DFT results

rhodium silicide (RhSi) in Pnma, freestanding nanowire (growth direction [100], diameter 0.79 nm), modeled as a periodic Rh₁₀Si₁₀ cell of 20 atoms by r2SCAN → fraction of bulk bonds broken in the ideal cut (bond cutoff 2.89 Å) 26 %, undercoordinated atom fraction (as cut, before relaxation) 75 %
Al3Hf in I4/mmm, free-standing 1.05 nm diameter [100] nanowire, D022 structure, 20 atoms per repeat, as Al15Hf5 by r2SCAN → fraction of bulk bonds broken in the ideal cut (bond cutoff 3.33 Å) 28 %, undercoordinated atom fraction (as cut, before relaxation) 70 %
Al₃Ir in P6₃/mmc, freestanding nanowire (growth direction [0001], diameter 0.45 nm), modeled as a periodic Al₆Ir₂ cell of 8 atoms by r2SCAN → fraction of bulk bonds broken in the ideal cut (bond cutoff 3.06 Å) 57 %, undercoordinated atom fraction (as cut, before relaxation) 100 %
Cu₂Al₃ in P3̄m1, freestanding nanowire (growth direction [21̄1̄0], diameter 1.16 nm), modeled as a periodic Al₁₈Cu₁₂ cell of 30 atoms by r2SCAN → fraction of bulk bonds broken in the ideal cut (bond cutoff 3 Å) 20 %, undercoordinated atom fraction (as cut, before relaxation) 67 %
zirconium disilicide (ZrSi₂) in Cmcm, freestanding nanowire (growth direction [100], diameter 0.59 nm), modeled as a periodic Zr₂Si₄ cell of 6 atoms by r2SCAN → fraction of bulk bonds broken in the ideal cut (bond cutoff 3.27 Å) 46 %, undercoordinated atom fraction (as cut, before relaxation) 100 %
platinum dialuminide (PtAl₂) in Fm3̄m, freestanding nanowire (growth direction [100], diameter 0.47 nm), modeled as a periodic Al₄Pt₂ cell of 6 atoms by r2SCAN → fraction of bulk bonds broken in the ideal cut (bond cutoff 3.07 Å) 50 %, undercoordinated atom fraction (as cut, before relaxation) 100 %
Al3Sc in Pm-3m, free-standing 2.53 nm diameter [100] nanowire, 120 atoms per repeat, as Al90Sc30 by r2SCAN → fraction of bulk bonds broken in the ideal cut (bond cutoff 3.47 Å) 11 %, undercoordinated atom fraction (as cut, before relaxation) 37 %
niobium arsenide (NbAs) in I4₁md, freestanding nanowire (growth direction [100], diameter 1.65 nm), modeled as a periodic Nb₂₁As₂₁ cell of 42 atoms by r2SCAN → fraction of bulk bonds broken in the ideal cut (bond cutoff 3.16 Å) 14 %, undercoordinated atom fraction (as cut, before relaxation) 40 %
cobalt aluminide (CoAl) in Pm3̄m, freestanding nanowire (growth direction [110], diameter 1.91 nm), modeled as a periodic Al₅₁Co₅₁ cell of 102 atoms by PBEsol → fraction of bulk bonds broken in the ideal cut (bond cutoff 2.93 Å) 13 %, undercoordinated atom fraction (as cut, before relaxation) 43 %